First-principles data

Compound & System & Theory & As rise (t = 14.13 fs) [Å] & As rise (t = 26.57 fs) [Å] & As rise (t = 45.19 fs) [Å] & As rise (t = 69.89 fs) [Å] & As rise (t = 120.85 fs) [Å] & As rise (t = 205.79 fs) [Å] \\
\hline
GaAs(100)-(2×2), ending in As-S pairs & recoil ejection of As from the surface, kick along the outward normal to the As atom, which has 2 As-Ga and 1 As-S bonds to the surface and is outermost, 1.28 nm² cell at 0 K, one trajectory after a recoil of 6.679 eV & r²SCAN molecular dynamics & 0.57 & 1.01 & 1.54 & 2.01 & 2.51 & 3.02 \\